Computed values

Crystal, Symmetry, Case, Theory, Remark, Substitution energy [eV]
Cs3FeBr5, I4/mcm, "Cl substituting for Br (next to 1 Fe), 1 in 20", r2SCAN, -, -0.3
ZrCu4Al8, C2/m, "Ga substituting for Al (12-fold site), 1 in 16", PET-OMAD-S (machine-learned potential), -, 0.1
tetragonal PtS, P42/mmc, "Ca on the Pt site, substituted fraction x = 1/16", mBEEF, doubtful: it includes the strain energy of another functional's geometry, -2.3
Sr2SnI6, R-3m, "Bi substituting for Sn, 1 in 4", rVV10, -, 1.3
CuAu-I-type PtMn, -, "Ru on the Mn site, substituted fraction x = 1/16", MACE-MPA-0 (machine-learned potential), doubtful: it relaxed to a cell whose proportions differ from the given one's by over 8%, 1.4
V3Ga2C, P4132, "Al substituting for Ga, 1 in 8", SevenNet-0+D3(BJ) (machine-learned potential), -, -0.1
cubic V3Ga2N, P4132, "Cl on the N site, substituted fraction x = 1/4", HSE06, -, 3.2
tetragonal Y2Pd2In, P4/mbm, "Ni on the Pd site, substituted fraction x = 1/12", PBEsol, -, 1.0
Pd3Ni, C2/m, "Pt substituting for Pd (site 1 of 3), 1 in 24", PBEsol, -, -0.2
rhombohedral CsLi2BiBr6, R-3, "Ti on the Bi site, substituted fraction x = 1/4", r²SCAN+rVV10, -, -2.1
trigonal InAl2P3, P3m1, "Zn on the Al site (site 4 of 4), substituted fraction x = 1/16", PBEsol+D3(BJ), doubtful: it includes the strain energy of another functional's geometry, 1.5
trigonal MgCd5S2Te4, P3m1, "P on the Te site (site 3 of 4), substituted fraction x = 1/12", r²SCAN+D3(BJ)-ATM, doubtful: it includes the strain energy of another functional's geometry, 1.5
tetradymite-type Sb2SeTe2, -, "Ge on the Te site, substituted fraction x = 1/14", LAK, doubtful: it includes the strain energy of another functional's geometry, 1.6
cubic Au4GeSb3, Pm-3m, "Ni on the Au site (next to 6 Sb), substituted fraction x = 1/16", PET-OMat-S (machine-learned potential), -, -0.3
Al2S2ClBr, Cm, "Se substituting for S (site 2 of 2), 1 in 12", MACE-MPA-0+D3(BJ) (machine-learned potential), -, 0.5
trigonal Mg3Cd3Se5Te, P3m1, "As on the Se site (site 5 of 5), substituted fraction x = 1/20", r2SCAN, -, 3.0
Li4SrAs2, R-3m, "S substituting for As, 1 in 14", HSE06, doubtful: it includes the strain energy of another functional's geometry, -0.3
Pb3SnSe2Te2, P4mm, "In substituting for Sn, 1 in 4", rVV10, -, 0.2
cubic Ca6Mg2O, Fm-3m, "Cl on the O site, substituted fraction x = 1/4", MS0, doubtful: it includes the strain energy of another functional's geometry, 2.8
monoclinic Cu2SnS3, -, "I on the S site (site 3 of 3), substituted fraction x = 1/18", MACE-MPA-0+D3(BJ) (machine-learned potential), -, 0.6
monoclinic Sn3Ge8Si3, Cm, "Al on the Ge site (site 5 of 8), substituted fraction x = 1/16", optB88-vdW, doubtful: it includes the strain energy of another functional's geometry, -0.2
GeSb2Te4, R3m, "Zn substituting for Sb (site 1 of 2), 1 in 8", SevenNet-0 (machine-learned potential), doubtful: it includes the strain energy of another functional's geometry, -0.1
Zr6IrSn2, P-62m, "Pb substituting for Sn, 1 in 6", PBEsol, -, 0.8
orthorhombic YCuO3, Pbcm, "S on the O site (next to 2 Cu), substituted fraction x = 1/24", TM, doubtful: it includes the strain energy of another functional's geometry, 2.2
tetragonal Nb4N5, I4/m, "C on the N site (5-fold site), substituted fraction x = 1/20", HSE06, -, 1.5
orthorhombic LaNi2In, Pmma, "Hg on the In site, substituted fraction x = 1/8", MACE-MPA-0 (machine-learned potential), -, 0.2
1T-ZrTe2, P-3m1, "Ru on the Zr site, substituted fraction x = 1/9", HSE06, doubtful: it includes the strain energy of another functional's geometry, 3.2
rhombohedral La8AsTe4S3, R-3m, "O on the S site, substituted fraction x = 1/6", mBEEF, -, -0.4
D019 WIr3, P63/mmc, "Ni substituting for W, 1 in 6", PBEsol, -, 1.7
Pt6Ge3Si, C2/m, "Au substituting for Pt (next to 3 Ge, 5 Pt and 2 Si), 1 in 18", PBEsol, -, 0.9
tetragonal ZrTi3N4, I4/mmm, "O on the N site (next to 4 Ti and 2 Zr), substituted fraction x = 1/16", LDA, doubtful: it includes the strain energy of another functional's geometry, -1.7
trigonal Mo4S2SeTe5, P3m1, "As on the S site (site 2 of 2), substituted fraction x = 1/6", LDA, doubtful: it includes the strain energy of another functional's geometry, 1.4